Calculated properties

Calculations on defect stannite ZnGa₂Se₄ with a fit to the RPA's screening (on r2SCAN's bands) yield a screening wavenumber of 1.21 Å⁻¹.
Calculations on Zn₂SnS₄ in #121 with a fit to the RPA's screening (on r2SCAN's bands) yield a screening wavenumber of 1.25 Å⁻¹.